DFT results

We ran r2SCAN meta-GGA on S segregated at the Σ9 (114)[1-10] symmetric tilt grain boundary in fcc Cu (most stable site, solute coverage of 1 atom per 1.08 nm²) and found that its distance between the sulfur solute and its closest copper neighbor is 2.39 Å, its S solute charge from Bader analysis is -0.76 e and its Voronoi polyhedral volume of the S solute atom is 11.8 Å^3.
We ran ωB97M(2)//PBE0-D3(BJ) on the gas-phase reaction ZnBr2 → ZnBr + Br and found that its molar reaction enthalpy at 298 K is 376.5 kJ mol⁻¹.